ZrMnGe in No. 62 by PBEsol+SOC → magnetic moment per atom 0.58 μ_B/atom